Computed values

r2SCAN+rVV10 predicts that a surface Si atom (bonded to 3 Si, and to N of the adsorbate; 1.4 Å below the adsorbate-free surface's top heavy atom; one of 2 alike) beside reacted Zr(NMe2)4 (split into C4H12F2N2Zr (with F2 from the slab, with no bond to the surface) and 2 × C2H6N (on Si)) on F-covered Si(100)-p(2×1) with all dimers doubly occupied (one F per dimer Si) (surface coverage 0.85 nm⁻²) (remark: other products may be lower) has a minimum bond distance r<sub>min</sub>(Si–Si) of 2.37 Å, a Si-Si bond length (max) of 2.44 Å and an interatomic distance of the Si-N bond (substrate to adsorbate) of 1.78 Å.